{"compound": "GeOsSe", "space_group": "Pmn21", "method": "r2SCAN+rVV10", "bulk modulus [GPa]": 159}
{"compound": "LaAsTe", "space_group": "Pnma", "method": "r2SCAN+rVV10", "bulk modulus [GPa]": 64}